Computed values

Within LC-ωPBE-D3(BJ)/SMD//B3LYP-D4, the aqueous cleavage of the Ge-Te bond of GeH2(OH)-TeGeH3 (a cluster model of GeTe) by HCl (3 further explicit waters, etchant at 1 mol/L, its parts already together, direct path with no adduct) (remark: this method missed its lab check) is found to have a relative Gibbs energy of the pre-reactive complex (25 °C, separated reactants as zero) of 11.0 kJ/mol, a free-energy barrier from the separated reactants for Ge–Cl bond formation and Ge–Te bond cleavage at 25 °C of 57.5 kJ/mol and a relative free energy of the product complex (PC) at 25 °C, with the sum of the isolated reactants set to zero of 31.4 kJ/mol.
Within r2SCAN+rVV10, WF6 adsorbed on the hydroxylated bixbyite In2O3 (111) surface (3.4 bridging OH nm⁻²) (coverage 0.56 per nm², intact) (remark: at best metastable, as a reacted form is lower in r2SCAN+rVV10; a bond of the surface opens) is found to have a q_ads (Bader, net) of -0.52 e and a vacuum level shift ΔE_vac due to adsorption of 0.93 eV.
an O vacancy with added H and F near the interface of amorphous HfO2 on amorphous In3GaZn2O8 (0.5 Å into the amorphous In3GaZn2O8 from interface 1) was studied in HSE06 (remark: one site in one model; not checked against measurements), where its binding energy (positive if bound) relative to a free H atom and a free F atom (charge 0 before and after) equals 7.00 eV and its binding energy (positive if bound) relative to a free H atom and a free F atom (Fermi level at the CBM of amorphous In3GaZn2O8) equals 7.50 eV.
A Zn atom (with a share of the trapped electrons; neighbours O at 1.98, 2.20 and 2.23 Å; nearest metal Ga at 2.42 Å; 1.77 Å from the defect) at an O vacancy (charge 0; the missing O was bonded to 1 Ga and 2 Zn; nearest metals Ga at 1.4 Å, Zn at 1.8 Å, Ga at 2.9 Å, Zn at 3.1 Å and Ga at 3.8 Å) in low-density a-InGaZnO4 (ρ = 5.53 g/cm³) was studied in HSE06 ΔSCF on r2SCAN geometries (remark: not checked against measurements; a learned potential made the glass), where its XPS chemical shift ΔEb of the Zn 2p level relative to its mean in the defect-free film equals 0.04 eV.
the gas-phase dissociative ionization e⁻ + ZnH(NMe2) → Zn(NMe2) + H⁺ + 2 e⁻ was studied in PBE0-D3(BJ)//ωB97X-D3(BJ) (remark: not checked against measurements), where its thermodynamic threshold energy at 0 K equals 16.98 eV.
Within rev-vdW-DF2, P in place of one Si atom 0.3 Å below the Si-terminated C49-TiSi2(021) surface (axes a < c < b) (remark: this method missed its lab check on pure metals; the real surface would probably be partly covered by its own adatoms) is found to have an E_subst for P replacing Si, with μ(P) = E(PH3, gas) − (3/2)E(H2, gas) and μ(Si) = E(solid Si) per atom of -1.20 eV and an impurity segregation energy, E(this site) − E(same site type 5.1 Å deep) of -0.76 eV.
Within PBE0-D3(BJ)//ωB97X-D3(BJ), gaseous InH(NH3) (name: amminehydridoindium) (remark: not checked against measurements) is found to have a vertical ionization potential of 7.04 eV, a first adiabatic ionization energy of 6.84 eV, an adiabatic electron affinity (optimised anion fragmented but still loosely held together) of 0.17 eV and a vertical detachment energy (VDE) of the anion as a loosely bound fragment complex of 0.47 eV.
Within PBEsol, wurtzite GaN with Ca on 16.7% of the cation sites and Si on 16.7% of the cation sites ((0001) film at -2% biaxial strain, one quasi-random Ga32Ca8Si8N48 cell) (remark: not checked against measurements; functionals disagree widely) is found to have a kt² of 0.5 %.
Within r2SCAN + T-matrix and Boltzmann transport, a Be_{Si} center in 3C-SiC (charge -1, 1 unpaired electron, no free-carrier scattering, 1e20 defects/cm³) (remark: this method missed its lab check on dopants that give free carriers; the defect's scattering is probably a little low; leaves out scattering by the defect's spin or reorientation; may not be converged in the phonon mesh) is found to have a lattice thermal conductivity κL at 300 K including only the force-constant perturbation of the defect of 268 W/m·K.
The reaction [C5H14NSi]* + HfCpCl3 → Cl* + [C5H14NSi]Hf(C5H5)Cl2* (HfCpCl3 = trichloro(cyclopentadienyl)hafnium) at a full inhibitor layer of (dimethylamino)trimethylsilane (bound by SiMe3(NMe2) → SiC5H14N* + ½ H2; 1.9 per nm²) on pristine Ru(0001) (1.57 nm² cell) was studied in r2SCAN+rVV10 (remark: an unconfirmed saddle), where its transition-state Bader charge of the reacting Ru atom equals 0.04 e, its transition-state Bader charge of the reacting N atom equals -1.45 e, its transition-state Bader charge of the reacting Hf atom equals 2.31 e and its transition-state Bader charge of the reacting Cl atom equals -0.65 e.
Within B2GP-PLYP-D3(BJ)//ωB97X-D3(BJ), gaseous Mo(dmae)2 (name: bis(2-dimethylaminoethoxo)molybdenum) (remark: a ground state's spin is unsure) is found to have an E(triplet) − E(quintet) of 0.13 eV.
Within r2SCAN, a Ga atom (neighbours O at 1.87, 1.88, 1.90, 1.96 and 2.12 Å; nearest metal Ga at 2.93 Å; 2.51 Å from the defect) at interstitial H (charge 0; as H on metal; nearest metals Ga at 2.1 Å, Ga at 2.5 Å, In at 2.5 Å, Ga at 2.6 Å and Ga at 3.1 Å) in non-crystalline In-Ga oxide of metal composition In:Ga = 1:2 (remark: a learned potential made the glass; this form is never the stable one in HSE06) is found to have a s-like net spin within the atom's PAW radius of -0.002 electrons, a np↑ − np↓ within the atomic PAW sphere of -0.003 electrons and an on-site d spin population (PAW sphere) of 0.001 electrons.
Within HSE06 ΔSCF on r2SCAN+rVV10 geometries, a C atom (bonded to 3 H and C; one of 2 alike) of intact adsorbed acetylacetone (enol) on bare (-111) surface of monoclinic ZrO2 (coverage 0.75 per nm²) (remark: its lab check passed, but had no case like this; at best metastable, as a reacted form is lower) is found to have a C 1s core ionization energy (relative to the vacuum level of the surface with no adsorbate, calibrated using one experimental peak) of 289.85 eV.
The reaction HfCl3* + F* → Hf vacancy + HfFCl3(g) at a top Hf atom (originally bonded to 6 F) on amorphous HfF4 (1.39 nm² cell) was studied in r2SCAN+rVV10 (remark: not checked against measurements; a state may be metastable; one site of one small amorphous model), where its E_des of the etch product equals 2.69 eV.
monoclinic (P21/c) HfO2 with Er on 12.5% of the cation sites and compensating vacancies on 3.12% of the O sites (stress-free, one quasi-random Hf28Er4O62 cell) was studied in PBEsol, where its direction-averaged clamped-strain static permittivity equals 17.9, its lowest principal static dielectric constant at constant strain equals 15.5, its intermediate principal component of the static permittivity tensor (clamped) equals 18.3 and its largest principal static dielectric constant at fixed strain equals 20.0.
Within HSE06, a vacancy of O in monoclinic HfO2 [P21/c] (in its lowest form at each charge) (remark: not checked against measurements) is found to have a relaxation volume at charge +1, Fermi level at the top of the valence band of -1.5 Å^3 and a defect relaxation volume in charge state +1 at EF = E_CBM of -1.5 Å^3.